Simulation summary

* reaction Rh(acac)(cod)* → Rh(acac)* + cod* on Rh(111) precovered with 5.7 CO per nm², 1.57 nm² cell, acac: acetylacetonate, cod: 1,5-cyclooctadiene: rev-vdW-DF2 (remark: this method missed its lab check on clean surfaces' barriers; the clean surface's value is doubtful; only an estimate, as no saddle converged; it binds differently on the clean surface) energy of the transition state less that on the clean surface, both relative to the gas 0.71 eV
* reaction Ru(CH2CHCHCH2)(PhEt)* → Ru(CH2CHCCH2)(PhEt)* + H* on Ru(10-15) precovered with 1.2 PhEt per nm², 1.69 nm² cell, PhEt: ethylbenzene: r²SCAN+rVV10//rev-vdW-DF2 (remark: the same calculation in rev-vdW-DF2 missed its lab check on clean surfaces' barriers; it binds differently on the clean surface) energy of the transition state less that on the clean surface, both relative to the gas -0.42 eV